DFT results

With r2SCAN+rVV10, we obtain for the reaction Si-O + HBr → Si-Br + H-O of one molecule with one Si-O bond in amorphous SiO_x network with stoichiometry x = 1.75 (represented by Si₄₀O₇₀) (single typical site, bond length 1.62 Å, target Si coordination: 4 O, leaving O coordination: 2 Si, bond angle at O: 127°, molecule alongside but not yet reacted) (remark: the glass is a bond-switching model) a Bader charge of the attacked Si of 3.26 e, a Bader charge of the leaving O of -1.64 e, a Bader charge of the molecule's Br of -0.15 e and a Bader charge of the transferred H of 0.17 e.
With DFT (r2SCAN), we obtain for Be on In's site next to Sn on In's site in zinc-blende InP in F-43m (charge 0) a Bader charge of In (mean over 2 atoms 5.4 Å from the defect's centre) of 0.82 e, a Bader charge of In (one atom 6.1 Å from the defect's centre) of 0.82 e and a Bader charge of In (one atom 6.3 Å from the defect's centre) of 0.82 e.
Calculations on the reaction RuH(PF3)2* → RuH(PF3)* + PF3* on Al/Ru-terminated RuAl(110) with harmonic transition-state theory on RPBE//rev-vdW-DF2 yield a log10 of the forward rate constant in s⁻¹ (200 °C) of 9.8, a log10 of the forward rate constant in s⁻¹ (300 °C) of 10.3 and a log10 of the forward rate constant in s⁻¹ (400 °C) of 10.6.
With r2SCAN+rVV10, we obtain for the ligand transfer F* + HCOOH → HCOO* + HF, which hands HCOO to a top Li atom (originally bonded to 5 F) on LiF (100) surface (surface area of 1.18 nm² per cell) (remark: the ligand ends on another atom) a zero-point correction to the reaction energy (from the separated reactants to the separated products) of -0.11 eV.
Calculations on Y on Zr's site next to a vacancy of O in HfZrO4 in Pc (on the O site with 1 Hf + 2 Zr neighbours at a mean 2.11 Å, net spin 1 μB at charge -2 and 0 μB at charge -3) with r2SCAN + one-dimensional multiphonon theory with HSE06 coupling (remark: one charge is never the lowest (negative U); the pair isn't bound at some charges; such values missed their lab check badly, and real capture can be far faster) yield a direct multiphonon capture cross-section at 300 K (electron capture at charge -2) of 1.1e-20 cm².
With rev-vdW-DF2//r2SCAN+rVV10, we obtain for the reaction O-Ti(OEt)3* + H2O → O-Ti(OH)(OEt)2* + EtOH (co-reactant's ligand exchange; following O-H* + Ti(OEt)4 → O-Ti(OEt)3* + EtOH; the grafted Ti is bonded to one O of the surface) on α-cristobalite SiO2(101) with 4.9 single silanols per nm² (1.63 nm² cell) (remark: r2SCAN+rVV10 missed its lab check on barriers) an activation barrier (from the adsorbed state) of 0.31 eV, a transition-state energy (relative to the separated reactants) of -0.36 eV, a reverse barrier (from the adsorbed products) of 0.20 eV and an overall barrier (largest rise from any state to a later one, desorption included) of 0.98 eV.
With HSE06 at r2SCAN's lattice, we obtain for the Sn-B pair (Sn_C–B_C) in diamond (carbon) (charge +1, C3v symmetry, atom: the defect's B, with 3 C and 1 Sn as neighbours) a single-atom (Einstein) wavenumber (stiffest axis, with all other atoms held) of 1001 cm-1.
Calculations on CHCHCHCHCH* + O* -> CHCHCCHCH* + OH* on Ir (100) with harmonic transition-state theory on rev-vdW-DF2 (remark: this method missed its lab check on barriers; a lower path, on which other bonds change too, may exist) yield a log10 of the forward rate constant in s⁻¹ (200 °C, per site at unit coverages) of -1.1, a log10 of the forward rate constant in s⁻¹ (300 °C, per site at unit coverages) of 1.4, a log10 of the forward rate constant in s⁻¹ (400 °C, per site at unit coverages) of 3.1 and a log10 of the backward rate constant in s⁻¹ (300 °C, per site at unit coverages) of -6.3.
Calculations on an Ir atom occupying an Al lattice site in corundum (aluminum(III) oxide) (charge -3, spin 1/2, about C1 symmetry, nucleus: Ir with 3 O at 1.98 to 2.25 Å, part of the defect and with the most spin) with r2SCAN on HSE06 geometries (remark: transition-metal guests' couplings missed their lab check; this charge is never the stable one; the orbital term is left out, and may be large; the isotropic part lacks core polarization; in a test radical the isotropic part was over 25% off the all-electron value) yield an axial ¹⁹³Ir hyperfine coupling b (A∥ = a + 2b) of -13.3 MHz.
With PW6B95-D3(BJ)//ωB97X-D3(BJ), we obtain for the gas-phase formation of GeBrCl₃ and BBr₂Cl from GeCl₄ and BBr₃ via ligand exchange (remark: not checked against measurements) an activation enthalpy at 298 K (from separated reactants, singlet path) of 97.6 kJ/mol.
Calculations on Au on Al's site at the Al core of the 30° Shockley partial in AlSb in F-43m (Burgers vector 1/6⟨112⟩, line along ⟨110⟩, glide plane (111), core structure: glide set, with its core atoms paired along the line, one defect per 17.5 Å of line) with DFT (r2SCAN) yield a distance from Au to its nearest atom (in the bulk, charge -2) of 2.67 Å and a Löwdin charge of Au (in the bulk, charge -2) of 0.51 e.
With HSE06 on r2SCAN geometries, we obtain for an O atom (bonded to 1 Ga and 2 Zn; 2.93 Å from the defect) at an O vacancy with one H 3.1 Å away (charge -1; as H on metal; the missing O was bonded to 2 Ga and 1 Zn; the metals nearest to the vacant site are In at 1.8 Å, Zn at 2.1 Å, Ga at 2.7 Å, In at 3.0 Å and Ga at 3.1 Å) in amorphous 1:1:2 indium-gallium-zinc oxide (remark: such values missed their lab check; a learned potential made the glass; it may ionize in a larger cell; metals trap two of the electrons, and in HSE06 such forms are almost never as stable as charge +1; the sign means little, as η is near 1) a quadrupole coupling C_Q of ¹⁷O of -4.40 MHz.